DFT results

With r2SCAN+D3(BJ), we obtain for a two-dimensional crystal of rhombohedral Hf2VS6 [R-3, no. 148] (N = 2 layers) a cleavage energy Ecl of 0.39 J/m^2.